dielectric-dependent range-separated hybrid r²SCAN run on In_Ga in free-standing monolayer GaS finished: favored charge state with the Fermi energy at the gap centre = 0.00 e, maximum stable defect charge q_max = 0.00 e, stable charge state, min. = -1 e
GGA-PBEsol run on Al5Mo (space group R-3c), antisite disorder, long-range order parameter 0.74, where 1 is ordered and 0 random finished: RMS atomic displacement from lattice sites = 0.11 angstrom, largest principal strain against the perfect crystal at equal volume (in any cell, uncertain by up to 2 points) = 2.4 %
transition-state theory on HSE06-D3(BJ)//r²SCAN+rVV10 run on β-Si3N4(0001) with surface group densities of 6.0 nm⁻² for NH2 and 6.0 nm⁻² for NH, etch step (*N)2(*NH)Si(CH3) + HF(g) → (*N)2SiF(CH3)···*NH2 (HF adding across the Si-N back bond (to *NH)), lateral cell size: 1.50 nm² (remark: r2SCAN+rVV10 missed its lab check on barriers; a higher saddle may lie on the way) finished: base-10 logarithm of the reaction rate in s⁻¹ per unoccupied site, starting from the gaseous reactant at 1 Torr and 250 °C = -6.3, base-10 logarithm of the reaction rate in s⁻¹ per unoccupied site, starting from the gaseous reactant at 1 Torr and 600 °C = -2.8, log10 of the forward rate constant (s⁻¹) at 25 °C, starting from the adsorbed reactant = -14.6, log10 of the forward rate constant (s⁻¹) at 250 °C, starting from the adsorbed reactant = -3.0, log10 of the forward rate constant (s⁻¹) at 600 °C, starting from the adsorbed reactant = 3.2
RPBE on rescaled r²SCAN geometries run on Ru (space group P63/mmc), unsupported (10-10) film with a thickness of 1.17 nm, made, 10 atomic layers, Ru termination top and bottom, bulk-truncated d_12 = 0.78 Å (remark: functionals differ widely on its moments) finished: electronic density of states at the Fermi energy, N(E_F) = 1.20 states/(eV atom)
r²SCAN run on interstitial O near the Si(001)/Si4O5N2 interface, 5.0 Å into the amorphous Si4O5N2 from interface 2, bonded to 1 N + 1 Si at charge 0, bonded to 2 Si at charge -2 (remark: one site in one model; shallow levels aren't counted; its depth differs with its charge) finished: stable defect charge at E_F − E_V = 0, with E_V that of Si = 0.00 e, stable charge state at the Si CBM = -2 e
r²SCAN+rVV10//rev-vdW-DF2 run on bond-breaking step that turns adsorbed COOH into adsorbed CO2 plus hydrogen adatom on Co/Si-terminated CoSi2(110) (remark: not checked against measurements) finished: ΔE_rxn (species adsorbed separately) = -0.24 eV
TASK run on a Ga dangling bond (backed by three N) with added Cl near the interface of Al2SiO5 on GaN(0001), 0.8 Å into the GaN from interface 1, the Ga face, (0001), of GaN against Al2SiO5 (remark: one site in one model; shallow levels aren't counted; a lower structure may be missing; the passivant also bonds to other atoms) finished: equilibrium defect charge state across the full band gap of GaN = 0.00 e
r²SCAN+rVV10 run on SiH2 adsorbed on amorphous HfO2 with 6.7 OH per nm², coverage 0.84 per nm², intact (remark: one small patch, and a learned potential made the glass; at best metastable, as a reacted form is lower in r2SCAN+rVV10; a bond of the surface opens) finished: net Bader charge of the adsorbate = 0.67 e, vacuum-level change caused by the adsorbate = 0.12 eV
ωB97M-V//ωB97X-D3(BJ) run on the gas-phase dissociation Zr(NMe2)(OH)2 → Zr(NMe2)(OH) + OH (remark: not checked against measurements; a ground state's spin is unsure; spin-contaminated) finished: dissociation energy at 0 K = 5.69 eV
ωB97X-D3(BJ) run on transition state of the gas-phase oxidative addition Ru(C2H5)Cp(CO) + SiH2Cl2 → RuH(SiHCl2)(C2H5)Cp(CO), on the singlet surface finished: interatomic distance R(Si-H) of the cleaving bond = 1.47 angstrom, Si–H Mayer BO (bond being broken) = 0.88, length of the forming Ru–Si bond = 3.40 angstrom, Ru–Si Mayer bond order (forming bond) = 0.08, length of the forming Ru–H bond = 2.60 angstrom, Ru–H Mayer bond order (forming bond) = 0.05
transition-state theory on r²SCAN+rVV10 (no better than guessing on published processes) run on amorphous MoO3 with 4.1 OH per nm² (a model of molybdenum's native oxide) versus amorphous SiO2 with 4.1 OH per nm², initial uptake of Hf(NO3)4 with no inhibitor, precursor at 10 Pa (remark: this method missed its lab check on sticking probabilities; first steps on ideal surfaces, not a film's selectivity; one patch of a glass that a learned potential made; the slab has a lower form; this approach missed its lab check on selectivity) finished: log₁₀ of the uptake-rate ratio of oxidized Mo to SiO2 at 250 °C = 2.6, log₁₀ of the uptake-rate ratio of oxidized Mo to SiO2 at 350 °C = 2.8
r²SCAN ΔSCF on r²SCAN+rVV10 geometries run on bare RuAl(110), C atom (in CO; bonded to O, and to 2 Ru and Al of the surface) of reacted Mo(CO)6 (split into C5MoO5 (on Al and Ru) and CO (on Al and Ru)), coverage 1.00 per nm² (remark: its lab check passed, but had no case like this; other products may be lower) finished: C 1s core-level binding energy (CLBE, Fermi-level reference, aligned to one measured peak) = 285.49 eV
LAK ΔSCF on r²SCAN geometries run on amorphous In-Ga-Zn oxide (In:Ga:Zn = 1:1:4), hydroxyl's O at an O vacancy holding two H (charge +2) (remark: a learned potential made the glass) finished: 1σ of the O 1s CLS (N = 4 sites) = 0.41 eV
ωB97M-V//PBE0-D3(BJ) run on the gas-phase reaction [In(OtBu)]2 → 2 In(OtBu) (remark: not checked against measurements) finished: ΔH_diss(298 K) = 151.7 kJ mol⁻¹, reaction free energy at 298 K and 1 bar = 91 kJ mol⁻¹, reaction free energy at 500 K and 1 bar = 49 kJ mol⁻¹, reaction free energy at 700 K and 1 bar = 7 kJ mol⁻¹
HSE run on tetragonal (P42/nmc) Hf0.5Zr0.5O2 with Nb on 6.25% of the cation sites and N on 3.12% of the anion sites, stress-free, one quasi-random Hf15Zr15Nb2O62N2 cell (remark: not checked against measurements) finished: shortest pseudocubic lattice parameter = 5.068 angstrom, intermediate edge length of the pseudocubic cell = 5.069 angstrom, longest cell edge in the pseudocubic setting = 5.212 angstrom
HSE run on O_i in an Pt(111)/a-SiO2/Pt(111) stack, 1.0 angstrom from the electrode's outer atomic plane at interface no. 2, 9.9×10¹³ per square centimetre (remark: one site in one model; run without spin; only its sign was checked against measurements) finished: change in electron barrier height, ΔΦ_B,n (positive = higher EWF) = 0.13 eV
r²SCAN run on amorphous In-Ga oxide (In:Ga = 1:1), H atom (neighbours In at 1.85 Å (which has 4 O), In at 1.94 Å (4 O); nearest O at 2.70 and 2.71 Å) at an O vacancy holding one H (charge 0; as H on metal; the missing O was bonded to 3 In; nearest metals In at 1.9 Å, In at 2.1 Å, Ga at 3.2 Å, In at 3.3 Å and In at 3.5 Å) (remark: a learned potential made the glass; it may ionize in a larger cell; this form is never the stable one in HSE06) finished: site-projected s spin magnetisation (PAW sphere) = 0.002 electrons
scalar-relativistic MP2 run on an isolated pair of neutral Li and O atoms, lowest electronic state found, classical scattering by the repulsive part of the potential, by centre-of-mass energy (remark: not checked against measurements) finished: transport cross section at 100 eV = 0.806 Å², transport cross section at 300 eV = 0.352 Å², transport cross section at 1000 eV = 0.123 Å², transport cross section at 3000 eV = 0.0354 Å²
r²SCAN+SOC + Boltzmann transport with a constant mean free path run on BaSi2 (space group P6/mmm), DFT-r2SCAN optimised crystal structure (remark: the same calculation in r2SCAN missed its lab check; the lattice has imaginary phonons at 295 K in one or more functionals; so anisotropic that a polycrystal's value can lie far from the mean) finished: low-field ordinary Hall constant at 295 K for a field applied along the a direction (positive if hole-like) = -0.037 ×10⁻¹⁰ m³/C, initial slope dρ_H/dB of the ordinary Hall resistivity at 295 K for B ∥ c (negative if electron-like) = -1.46 ×10⁻¹⁰ m³/C, direction-averaged ordinary low-field Hall coefficient R_H at 295 K (negative for electrons) = -0.511 ×10⁻¹⁰ m³/C
HSE06 on r²SCAN geometries run on a-In-Zn-O (cation ratio In:Zn = 1:2), O atom (bonded to 1 In and 3 Zn; 2.94 Å from the defect) at an O vacancy holding one H (charge +1; as H on metal; the missing O was bonded to 3 In and 1 Zn; nearest metals Zn at 2.1 Å, In at 2.1 Å, In at 2.6 Å, In at 3.1 Å and In at 3.2 Å) (remark: such values missed their lab check; a learned potential made the glass) finished: C_Q (e²qQ/h) of ¹⁷O = 1.00 MHz
harmonic transition-state theory on rev-vdW-DF2 run on bond-breaking step that turns adsorbed CH2OH into adsorbed CHOH plus hydrogen adatom on Al/Rh-terminated RhAl(110) (remark: this method missed its lab check on barriers) finished: 200 °C forward rate constant, log10(k/s⁻¹) = 7.1, 300 °C forward rate constant, log10(k/s⁻¹) = 8.1, 400 °C forward rate constant, log10(k/s⁻¹) = 8.8, base-10 logarithm of the per-site reverse rate constant in s⁻¹ at 300 °C and unit coverages = 7.8
LAK on r²SCAN geometries run on a-In-Zn-O (cation ratio In:Zn = 5:1), H atom (neighbours In at 1.92 Å (which has 5 O), In at 1.92 Å (5 O), In at 2.10 Å (5 O); nearest O at 2.35 and 2.43 Å) at interstitial H (charge -1; as H on metal; nearest metals In at 1.9 Å, In at 1.9 Å, In at 2.1 Å, In at 3.0 Å and In at 3.2 Å) (remark: such values missed their lab check, which had only other elements; a learned potential made the glass; usually not the lowest form at this charge) finished: ²H quadrupolar coupling constant (C_Q) = -0.041 MHz, quadrupolar asymmetry = 0.41
PBEsol on HSE06 geometries run on Si, single vacancy adjacent to tellurium on a lattice site, charge +1, spin 1/2, about Cs symmetry, nucleus: Si with 4 Si at 2.36 Å, 3.81 Å from the atom with the most spin (remark: the isotropic part lacks core polarization) finished: ²⁹Si isotropic hyperfine coupling constant = -18.5 MHz, anisotropic part b of the silicon-29 hyperfine interaction (where A∥ = a + 2b) = -4.21 MHz
r²SCAN ΔSCF on HSE06 geometries run on unstrained Si0.25Ge0.75(001) with an overlayer of SiO2, Si atom (bonded to 4 O at 1.61 to 1.64 Å; 1.4 Å into the amorphous SiO2 from the interface) in a stack (remark: atoms' shifts narrowly missed their lab check; one small model of the interface; the alloy is an ordered stand-in; the frozen core made Si's shifts 12% too large in test molecules; includes this model's interface dipole) finished: ΔBE(Si 2p) vs. the Si0.25Ge0.75 interior mean = 3.52 eV